Simulation summary

Q: What does r2SCAN molecular dynamics give for one impact of a neutral 25 eV Xe atom on clean (100) surface of silicon with buckled dimers in a p(2×2) arrangement (at normal incidence, aiming point 0.1 Å from the highest Si atom, line of incidence 0.10 Å from surface Si and 1.82 Å from Si at a depth of 1.4 Å, substrate at 0 K, depths relative to the highest substrate atom, positive into the substrate) (remark: one trajectory, not a mean)?
A: The projectile kinetic energy at 59.4 fs is 10.99 eV, the projectile kinetic energy at 75.9 fs is 8.17 eV, the projectile kinetic energy at 153.5 fs is 1.54 eV, the projectile kinetic energy at 278.4 fs is 1.00 eV, the projectile kinetic energy at 422.4 fs is 2.78 eV and the projectile kinetic energy at 509.4 fs is 3.46 eV.